Simulation summary

- Ta2Cu2Si2AsP (space group P4mm): HSE06 hybrid DFT DOS within ~0.2 eV of EF 0.263 states/eV per atom, VRH shear modulus G 67.19 GPa, VRH-averaged elastic modulus E 176.8 GPa, C11 295.6 GPa, C12 132.0 GPa, C13 101.6 GPa
- MgZn5 (space group P-6m2), on the lattice of MgAl5: HSE06 hybrid DFT DOS within ~0.2 eV of EF 0.253 states/eV per atom
- LaYGaZn (space group No. 216): DFT (PBEsol) DOS within ~0.2 eV of EF 0.899 states/eV per atom, mean Fermi velocity ⟨vF⟩ 2.624 10⁵ m/s, VRH shear modulus G 33.44 GPa, VRH-averaged elastic modulus E 84.98 GPa, C11 89.72 GPa, C12 47.83 GPa
- Sc₃C₂ (space group No. 167): DFT (PBEsol) DOS within ~0.2 eV of EF 0.704 states/eV per atom, VRH shear modulus G 65.70 GPa, VRH-averaged elastic modulus E 169.3 GPa, ΔE relative to P-3m1 19.24 meV per atom, Poisson's ratio νH in the Hill approximation 0.289, longitudinal sound speed in the polycrystalline material 7.890 km s⁻¹
- TaNb₂Mo₅ (space group No. 139), -1% biaxial strain in the (001) plane: r2SCAN meta-GGA DOS within ~0.2 eV of EF 0.513 states/eV per atom, strain-induced change in total energy 4.718 meV per atom, average in-plane stress (tensile positive) -4.707 GPa
- AuZn₅ (space group No. 189), -1% biaxial strain in the (0001) plane: DFT (PBEsol) DOS within ~0.2 eV of EF 0.202 states/eV per atom, strain-induced change in total energy 1.974 meV per atom, average in-plane stress (tensile positive) -1.889 GPa
- hexagonal C40 titanium disilicide: TM DOS within ~0.2 eV of EF 0.399 states/eV per atom
- BaMg (space group No. 227): r2SCAN meta-GGA DOS within ~0.2 eV of EF 0.227 states/eV per atom
- ordered PtGe₀.₅Si₀.₅ (space group No. 8): rSCAN DOS within ~0.2 eV of EF 0.300 states/eV per atom
- BaRh₃B₂ (space group No. 191), +2% biaxial strain in the (0001) plane: DFT (PBEsol) DOS within ~0.2 eV of EF 0.286 states/eV per atom, strain-induced change in total energy 13.09 meV per atom, average in-plane stress (tensile positive) 7.479 GPa
- vanadium aluminum carbide (space group No. 166): AM05 DOS within ~0.2 eV of EF 0.812 states/eV per atom, mean Fermi velocity ⟨vF⟩ 2.494 10⁵ m/s
- TiAuZn₂ (space group No. 216), on the lattice of TiPdZn2: SCAN+rVV10 DOS within ~0.2 eV of EF 0.413 states/eV per atom, mean Fermi velocity ⟨vF⟩ 4.623 10⁵ m/s
- Sr2Ir2GaGe (space group P4mm): r2SCAN-L DOS within ~0.2 eV of EF 0.520 states/eV per atom
- SrInN (space group No. 129): HSE06 hybrid DFT DOS within ~0.2 eV of EF 0.135 states/eV per atom, VRH shear modulus G 36.92 GPa, VRH-averaged elastic modulus E 92.84 GPa, C11 95.08 GPa, C12 44.37 GPa, C13 36.78 GPa
- Zr₃Hf₂AlC₂ (space group No. 156), on the lattice of Zr3Ta2AlC2: r2SCAN meta-GGA DOS within ~0.2 eV of EF 0.369 states/eV per atom
- SrAl₂SnSi (space group No. 107): HSE06 hybrid DFT (remark: doubtful: it relaxed to a cell whose proportions differ from the given one's by over 8%) DOS within ~0.2 eV of EF 0.205 states/eV per atom